Within LAK ΔSCF on r2SCAN geometries, a Ga atom (neighbours O at 1.84, 1.84 and 1.84 Å; H at 1.65 Å; nearest metal Zn at 2.87 Å; 1.65 Å from the defect) at an O vacancy holding one H (charge -1; as H on metal; the missing O was bonded to 1 In, 1 Ga and 1 Zn; nearest metals Ga at 1.8 Å, Zn at 2.1 Å, In at 2.3 Å, Zn at 2.9 Å and Zn at 3.2 Å) in low-density amorphous InGaZnO4 (5.24 g/cm³) (remark: not checked against measurements; a learned potential made the glass; it may ionize in a larger cell; metals trap two of the electrons, and in HSE06 such forms are almost never as stable as charge +1; without the cell's charged background, about 0.2 eV higher per unit of positive charge) is found to have a core-level Ga 2p binding-energy shift (relative to its element's mean in the defect-free film) of 0.15 eV.